DFT results

CoBO3 [R-3c], N-on-O substitution (N_O) by r2SCAN with HSE06 band edges → emission width at 300 K (hole capture at charge -1) 0.40 eV
Ga4CdAs4S [R3m], missing As atom (v_As), site 3a at 0 0 0.05, in the growth that favours it most by r2SCAN with HSE06 band edges (remark: further charges may be stable) → formation energy with Fermi level at valence band top (charge +3) 1.50 eV, formation energy with Fermi level at valence band top (charge +2) 1.82 eV, formation energy with Fermi level at valence band top (charge +1) 1.58 eV, formation energy with Fermi level at valence band top (charge 0) 2.30 eV, formation energy with Fermi level at valence band top (charge -1) 3.06 eV, formation energy with Fermi level at valence band top (charge -2) 4.46 eV
MoO3 [R3c], (11-20) facet, terminated by a half layer of O over a half layer of O and O, from the bulk band edges by r2SCAN → electron affinity 6.2 eV [experiment: MoO3 (Pnma): electron affinity 6.4 eV]
In2Se2S [I4_1md], Mg-on-In substitution (Mg_In) by DD-RSH-CAM (remark: further charges may be stable) → transition level above valence band (+1/0) 0.83 eV, transition level below conduction band (+1/0) 2.26 eV, transition level above valence band (0/-1) 0.87 eV, transition level below conduction band (0/-1) 2.22 eV
ZnCu2SiS4 [Pc], Zn on the Cu site (Zn_Cu), site 2a at 0.25 0.33 0.75, in the growth that favours it most by r2SCAN with HSE06 band edges (remark: further charges may be stable) → formation energy with Fermi level in mid gap 0.90 eV
BeGeAs2 [I-42d], missing Be atom (v_Be) by r2SCAN with HSE06 band edges (remark: further charges may be stable) → unpaired electrons (charge -1) 1, unpaired electrons (charge -2) 0.00
RuGaF6 [R-3], (01-12) facet, terminated by F over 2 F, from the bulk band edges by HSE06 → electron affinity 6.5 eV
Cu2ZnSnS4 [Pmn21], Al on Zn's site, in the growth that favours it most by r2SCAN with HSE06 band edges (remark: further charges may be stable) → formation energy with Fermi level in mid gap 0.45 eV
ordered Mg0.8Zn0.2O [C2/m], Zn on the Mg site (Zn_Mg), site 4i at 0.4 0 0.6, in the growth that favours it most by r2SCAN with HSE06 band edges → formation energy with Fermi level at valence band top (charge 0) 0.29 eV
DyRbO2 [R-3m], Ba-on-Rb substitution (Ba_Rb) by r2SCAN with HSE06 band edges (remark: further charges may be stable) → unpaired electrons (charge +1) 0.00, unpaired electrons (charge 0) 1
Sc2OCl2 [C2/m] by r2SCAN+rVV10 → calculated layer band gap 0.35 eV, calculated layer least direct gap within one spin 0.44 eV
Sn4NiLu [Cmmm], (001) facet, terminated by Ni2Sn5 over Lu2Sn3 and, on the other side, terminated by Lu2Sn3 over Ni2Sn5 by r2SCAN → mean surface energy 0.84 J/m², mean tensile surface stress averaged over directions 1.6 N/m